Calculated properties

## Sn$_{2}$Ti$_{2}$NbS$_{10}$ [C2/m, #12], two-dimensional crystal, number of layers: 2
LDA results
remark: doubtful: the cells may differ in a second way, such as a distortion that only some of them made, so their differences needn't come from the stated change
work function: 6.16 eV

## AISe [R$\bar{3}$m, #166], point defect Ni$_{\mathrm{Ag}}$, site fraction 1/7
SCAN+rVV10 results
remark: doubtful: the moment doesn't fit the electron count, so bands are partly filled on this k-mesh
net spin moment of the cell: 2.037 μB
largest spin moment on one atom: 1.436 μB

## CdSnGe2O7 [Imma], neutral Sn-on-Cd antisite, 44-atom cell, from the pure elements
SevenNet-l3i5 (machine-learned potential) results
formation energy: 0.52 eV

## In$_{9}$Zr$_{2}$ [P$\bar{3}$, #147], point defect V$_{\mathrm{Zr}}$ (q = 0), 33-atom host supercell, In-rich regime
mBEEF results
remark: doubtful: it includes the strain energy of another functional's geometry
formation energy: -0.03 eV

## FeZrHf$_{5}$As$_{2}$ [Amm2, #38]
r2SCAN results
density: 11.71 g/cm³
mean distance to the nearest neighbour: 2.713 Å
lattice constant a: 3.493 Å
lattice constant b: 12.95 Å
lattice constant c: 7.459 Å
mean distance from Zr to its 2 nearest neighbours: 2.552 Å

## Ca$_{5}$Ge$_{3}$H [I4/mcm, #140], point defect H$_{\mathrm{i}}$ (q = 0), supercell of 36 atoms
PBEsol results
remark: doubtful: it relaxed to a cell whose proportions differ from the given one's by over 8%
density of states within about 0.4 eV of the Fermi level: 0.445 states/eV per atom

## (001) Rh$_{3}$W surface [Pmmn, #59], 14.2 Å thick
r2SCAN results
density of states within about 0.2 eV of the Fermi level: 0.974 states/eV per atom

## Ni$_{7}$Ca$_{3}$Ge$_{2}$ [R$\bar{3}$m, #166]
PBEsol results
elastic constant C33: 214.8 GPa
elastic constant C44: 54.49 GPa
highest zone-centre vibration of the computed cell: 307.9 cm⁻¹
Poisson's ratio (Hill average): 0.284
longitudinal speed of sound in a polycrystal: 5.360 km/s
transverse speed of sound in a polycrystal: 2.945 km/s

## InScS$_{3}$, point defect V$_{\mathrm{S}}$ (q = 0) (next to 2 In and 1 Sc) in a sheet, supercell of 20 atoms
HSE12 results
remark: doubtful
ionization energy: 6.93 eV

## Cu2SiSe3 [Cc], (010) surface, 11.6 Å film
PBEsol results
electron affinity: 4.89 eV

## MgSrBaAs$_{2}$ [Cmc2$_{1}$, #36]
HSE06 results
calculated band gap: 1.57 eV

## SnCd$_{4}$Se$_{5}$ [I4/mmm, #139]
PBEsol results
remark: without LO-TO splitting
highest zone-center phonon: 165 cm⁻¹